1. GaSn2TaO6 in R3: DFT-r2SCAN shear modulus μ 22 GPa, tensile modulus 53 GPa
2. Ti2Ru3Sb in P-3m1: DFT-r2SCAN shear modulus μ 52 GPa, tensile modulus 145 GPa
3. Dy(CN2)F in Cmcm: DFT-r2SCAN shear modulus μ 56 GPa, tensile modulus 140 GPa
4. Cu2MgZrO4 in P2/m: DFT-r2SCAN shear modulus μ 47 GPa, tensile modulus 126 GPa
5. CsSc3Os2Sn in I4/mmm: DFT-r2SCAN shear modulus μ 23 GPa, tensile modulus 57 GPa
6. GaAsO4 in Pna21: DFT-r2SCAN shear modulus μ 12 GPa, tensile modulus 22 GPa
7. LiTi2TaN4 in Pmma: DFT-r2SCAN shear modulus μ 198 GPa, tensile modulus 480 GPa
8. GeSi2O6 in C2: DFT-r2SCAN shear modulus μ 37 GPa, tensile modulus 86 GPa
9. TaNb2AuC2S in R3m: DFT-r2SCAN shear modulus μ 86 GPa, tensile modulus 224 GPa
10. germanium in P2/m: r2SCAN+rVV10 shear modulus μ 43 GPa, tensile modulus 107 GPa; vs experiment: Ge (Fd-3m): shear modulus = 53.82 GPa (298 K, quasi-isotropic), Young's modulus = 128 GPa
11. Ba20Bi3Sc8O28 in P4/mmm: DFT-r2SCAN shear modulus μ 38 GPa, tensile modulus 97 GPa
12. Ca3MgSi4O12 in Ia-3: DFT-r2SCAN shear modulus μ 106 GPa, tensile modulus 262 GPa
13. TiPt12In3 in P4/mmm: DFT-r2SCAN shear modulus μ 77 GPa, tensile modulus 207 GPa
14. TlInSeS in R3m: r2SCAN+rVV10 shear modulus μ 25 GPa, tensile modulus 64 GPa
15. CdIn2GeAs4 in I-42m: r2SCAN+rVV10 shear modulus μ 30 GPa, tensile modulus 77 GPa
16. NdAg7Mn7InF48 in P1: r2SCAN+U shear modulus μ 15 GPa, tensile modulus 39 GPa
17. LiMgMnIn13GaAs16 in C2: r2SCAN+rVV10 shear modulus μ 26 GPa, tensile modulus 67 GPa
18. NbMoFeCoSi2 in Pmn21: DFT-r2SCAN shear modulus μ 111 GPa, tensile modulus 282 GPa
19. alpha-cristobalite GeO2 in P41212: DFT-r2SCAN shear modulus μ 26 GPa, tensile modulus 54 GPa; vs experiment: GeO2 (amorphous, vitreous): Young's modulus = 43.3 GPa (298 K); GeO2 (tetragonal, P42/mnm): shear modulus = 150 GPa
20. Ni2Sn5 in I4/mmm: DFT (LDA) shear modulus μ 32 GPa, tensile modulus 86 GPa
21. YAl2Si2 in P-3m1: DFT-r2SCAN shear modulus μ 47 GPa, tensile modulus 118 GPa
22. ordered Hg0.25Zn0.75S in Pmn21: r2SCAN+rVV10 shear modulus μ 28 GPa, tensile modulus 75 GPa
23. CsRbWMo2Tc3Sb3Se3 in P21/m: r2SCAN+rVV10 shear modulus μ 19 GPa, tensile modulus 48 GPa
24. AlTiTeSe2Cl in P-3m1: r2SCAN+D4 shear modulus μ 13 GPa, tensile modulus 33 GPa